Computed values

## MgNi2In (P4/mmm)
PBEsol results
bulk elastic modulus: 121 GPa

## V4Rh (I4/m)
SevenNet-l3i5 (machine-learned potential) results
ΔH$_{f}$: -0.2 eV/atom